ωB97M-V//ωB97X-D3(BJ) gives the gas-phase dissociation iBu → C3H6 + CH3 (parent molecule: isobutyl radical) (remark: not checked against measurements) a bond dissociation energy at 0 K of 0.92 eV.
r2SCAN + T-matrix and Boltzmann transport gives a substitutional Y impurity at the B site (Y_B) in zinc-blende BAs (neutral, Y relaxed off the site, like an interstitial beside a vacancy, 1e20 defects/cm³) (remark: this method missed its lab check) a lattice thermal conductivity at 300 K (free paths limited by boundaries to 20 nm) of 15.1 W/(m K), a lattice thermal conductivity at 300 K (free paths limited by boundaries to 100 nm) of 31.0 W/(m K) and a lattice thermal conductivity at 300 K (free paths limited by boundaries to 1000 nm) of 48.2 W/(m K).
PBEsol gives ZrCuSi2 [P4/nmm] (r2SCAN structure) a ballistic conductance per area (across the (001) plane) of 0.370 ×10¹⁵ S/m², a ballistic conductance per area (across the (100) plane) of 0.537 ×10¹⁵ S/m², a ballistic conductance per area (across the (110) plane) of 0.491 ×10¹⁵ S/m², a ballistic conductance per area (across the (101) plane) of 0.527 ×10¹⁵ S/m² and a ballistic conductance per area (across the (111) plane) of 0.491 ×10¹⁵ S/m².
r2SCAN+rVV10 gives one W atom on a freestanding ML h-BN membrane with a double-vacancy (DV) defect (at the transition state for passing through) a distance from the sheet's mid-plane of 0.00 Å, a Bader charge of W of 1.30 e, a Hirshfeld moment of W of 0.09 μB, a net spin moment of 0 μB, a shortest W-N distance of 1.91 Å and a shortest W-B distance of 2.18 Å.
PBEsol predicts that Gd:Hf0.5Zr0.5O2 in the antipolar Pbca phase, 6.25 cation% Gd, with compensating V_O on 1.56% of O sites (clamped to the polar phase's (111) plane at -1% biaxial strain, in its own lowest orientation, one quasi-random Hf15Zr15Gd2O63 cell) (remark: not checked against measurements) has an energy relative to the polar Pca21 film of -9.6 meV per formula unit.
TASK gives an As dangling bond (backed by two Ga and one In) with added H near the interface of Al2O3 on In0.5Ga0.5As(110) (0.6 Å into the In0.5Ga0.5As from interface 1, the upper (110) face of In0.5Ga0.5As against Al2O3) (remark: one site in one model; shallow levels aren't counted; a lower structure may be missing) a stable charge across the gap of In0.5Ga0.5As of 0.00 e.
r2SCAN+rVV10//rev-vdW-DF2 predicts that the reaction Al(Me-amd)(C2H5)2* → Al(Me-amd)(C2H5)* + C2H5* on Al-terminated RuAl(100) (Me-amd: N,N'-dimethylacetamidinate) (remark: the same calculation in rev-vdW-DF2 missed its lab check) has an activation barrier from the adsorbed reactant of 1.05 eV and an energy of the transition state relative to the gas-phase reactant of -1.05 eV.
transition-state theory with Eckart tunneling on ωB97M-V//ωB97X-D3(BJ) gives the gas-phase oxidative addition Ru(C2H5)Cp(CO) + SiH2Cl2 → Ru(SiH2Cl)(C2H5)CpCl(CO) (remark: this method missed its lab check on rates; part of the path wasn't followed, so the barrier may be higher; may be far slower at low pressure) a log10 of the reaction probability per collision (100 °C, high-pressure limit) of -8.7, a log10 of the reaction probability per collision (200 °C, high-pressure limit) of -8.2, a log10 of the reaction probability per collision (300 °C, high-pressure limit) of -7.8 and a log10 of the reaction probability per collision (400 °C, high-pressure limit) of -7.6.
transition-state theory on RPBE//r2SCAN+rVV10 gives the reaction SiH3CH3(g) → SiH2CH3* + H* (dissociative adsorption) at the two atoms of one dimer (bare Ge and bare Ge) on otherwise H-covered Ge(001)-2×1 (2.56 nm² cell) (remark: r2SCAN+rVV10 missed its lab check on barriers) a log10 of the rate of crossing the barrier in s⁻¹ (from the gas at 1 Torr, per free site, 300 °C) of -4.9, a log10 of the rate of crossing the barrier in s⁻¹ (from the gas at 1 Torr, per free site, 400 °C) of -3.9 and a log10 of the rate of crossing the barrier in s⁻¹ (from the gas at 1 Torr, per free site, 500 °C) of -3.1.
r²SCAN predicts that boron at a Σ7 (321)[-111] symmetrical tilt grain boundary in body-centered cubic tungsten (interstitial, 5.32 solute atoms per nm²) (remark: the solute changed the boundary's structure) has a shortest B-W distance of 2.24 Å, a shortest B-B distance of 2.74 Å, a Bader charge of the B solute of -0.91 e and an expansion normal to the boundary, relative to the clean one of 0.23 Å.
r2SCAN+rVV10 with HSE06 band edges predicts that a substitutional Y impurity at the Mo site (Y_Mo) in rhombohedral MoS2 (in the growth that favours it most, with chemical potentials relative to the elements of -5.95 eV for Y and -2.81 eV for Mo) (remark: an unsure finite-size correction; not checked against measurements) has a formation energy with Fermi level at valence band top (charge -3) of 6.35 eV.
PBEsol predicts that 3-atom Mo cluster on α-SiO2(101) (cristobalite) with a surface F density of 4.9 nm⁻² (lowest form found, unreacted with the surface) (remark: the same calculation in r2SCAN+rVV10 missed its lab check; rests on an intact structure that is metastable against reacting with the surface; the program warned about an electronic state; the flat form isn't level) has a binding energy per atom against isolated adatoms (positive if bound) of 2.86 eV, an energy to detach one atom as an isolated adatom of 3.93 eV, an energy per atom relative to the bulk metal of 4.20 eV and a binding energy per atom against free atoms (positive if bound) of 2.92 eV.